Simulation summary

(101) surface of α-cristobalite SiO2 with 4.9 Q³ silanols/nm², band of the Mo-C stretch of C bonded to Mo and O (mixed with the skeletal bend at C bonded to Mo and O; the higher in wavenumber of 2 such; one mode per cell) at the reacting site after the step Mo(CO)6 → Mo(CO)5* + CO, supercell cross-section 1.6 nm² / DFT (PBEsol) (remark: such values missed their lab check in r2SCAN+rVV10; the product may have lower forms) / harmonic wavenumber 492 cm-1
2×1-reconstructed (100) face of silicon with one hydrogen atom chemisorbed on every dimer atom, band of the C-H stretch of CH bonded to two C and Hf (5 modes per cell) at the reacting site after the step Si-H* + HfCp(NMe2)3 → Si-Hf(C5H5)(NMe2)2* + HNMe2, supercell cross-section 1.2 nm² / rev-vdW-DF2 (remark: the product may have lower forms) / harmonic wavenumber (intensity-weighted mean) 3133 cm-1
beta-Si3N4 in P63/m, Al on Si's site next to interstitial H, charge 0, C1 symmetry, local vibrational mode: the 3rd highest of 5, a bend or wag of H across its bond to N / RPBE at r²SCAN's lattice / harmonic wavenumber 1203 cm-1
4H-SiC, H_i-N_i pair, 4H polytype, charge 0, Cs symmetry, local vibrational mode: the 4th highest of 8, a bend or wag of H across its bond to C / r2SCAN meta-GGA / harmonic wavenumber 1122 cm-1 / harmonic wavenumber (¹³C in place of ¹²C at a C 1.09 Å from the defect's H) 1115 cm-1
wurtzite GaN in P6_3mc, #186, N_Ga, charge +2, Cs symmetry, local vibrational mode: the 3rd highest of 7 / RPBE at r²SCAN's lattice / harmonic wavenumber 769 cm-1
monoclinic HfO2 in P21/c, C on O's site next to Sr on Hf's site, charge +2, at a 3-fold site of O, C1 symmetry, local vibrational mode: the 2nd highest of 3, mainly a stretch of O-C / HSE06 at r²SCAN's lattice (remark: its lab check passed, but had no case like this) / harmonic wavenumber 1171 cm-1
hydroxylated α-Al2O3(0001) slab bearing 15.3 bridging OH per square nanometer of surface, band of the bend of OH bonded to two Al (the 3rd highest in wavenumber of 5 such; 4 modes per cell) at the reacting site after the step O-H* + MoCl5 → O-MoCl4* + HCl, supercell cross-section 1.4 nm² / DFT (PBEsol) (remark: such values missed their lab check in r2SCAN+rVV10; the product may have lower forms) / harmonic wavenumber (intensity-weighted mean) 859 cm-1
wurtzite ZnO in P63mc, N on O's site, charge -1, C3v symmetry, local vibrational mode: the 3rd highest of 3, mostly of atoms other than the defect's N, in a phonon gap / RPBE at r²SCAN's lattice (remark: its lab check passed, but had no case like this) / harmonic wavenumber 278 cm-1